With PBEsol+DMFT, we obtain for Sb substituting for V in VPt2S6 [P-3m1] (1 in 4) a largest screened d-shell local moment in the paramagnetic phase of 1.049 Bohr magnetons and a maximum instantaneous local moment of a d shell of 2.001 Bohr magnetons.
Calculations on Ta5Ru6Pt [Immm] with BEEF-vdW (remark: doubtful: it includes the strain energy of another functional's geometry) yield a formation energy from the elements of -0.37 eV/atom.
With MS-PBEl, we obtain for InHg2AgS4 [Cm] (remark: doubtful: it includes the strain energy of another functional's geometry) a formation energy from the elements of -0.21 eV/atom.
Calculations on a tellurium dopant on a phosphorus site in Al4N3P [P3m1] (1 in 4) with r2SCAN meta-GGA yield a density of electronic states g(E) within roughly 0.4 eV on either side of the Fermi level of 0.080 states/eV per atom.
With r2SCAN meta-GGA, we obtain for a manganese dopant on an iron site in FeKSe2 [C2/c] (1 in 8) a total spin magnetic moment of the cell of 0.998 Bohr magnetons and a highest spin magnetic moment among all atomic sites of 3.512 Bohr magnetons.
Calculations on a neutral sulfur-on-tellurium antisite (next to 4 Hg) in Hg3CdS2Te2 [Amm2] (32-atom cell) with r2SCAN meta-GGA yield a mean radial displacement of the defect's first coordination shell (positive outward) of -0.202 Å and a largest displacement of a host atom of 0.212 Å.
With DFT (PBEsol), we obtain for a molybdenum dopant on a ruthenium site in RuMnYC2 [I-4m2] (1 in 5) a density of electronic states g(E) within roughly 0.4 eV on either side of the Fermi level of 0.647 states/eV per atom, a spin polarization near E_F of -11.03 %, a total spin magnetic moment of the cell of 4.075 Bohr magnetons and a highest spin magnetic moment among all atomic sites of 0.892 Bohr magnetons.
Calculations on RhCoTi4 [P4/mmm] with r2SCAN meta-GGA yield an average volume per atom of 14.7 Å³ per atom.
With r2SCAN meta-GGA, we obtain for KTi3O6 [P21/m] a density of electronic states g(E) within roughly 0.4 eV on either side of the Fermi level of 0.351 states/eV per atom, a spin polarization near E_F of 56.58 % and a highest spin magnetic moment among all atomic sites of 0.381 Bohr magnetons.
With HSE06 hybrid DFT, we obtain for a (100)-oriented surface of Cd3BeS4 [I-42m] (5.6 Å film) a specific surface energy of 1.10 J/m^2.
Calculations on a (010)-oriented surface of wolframite-type gallium tantalate (16.7 Å film) with DFT-LDA yield an electron affinity of 4.65 eV.
With r2SCAN meta-GGA, we obtain for VNbHf2N4 [Cm] an average volume per atom of 10.9 Å³ per atom.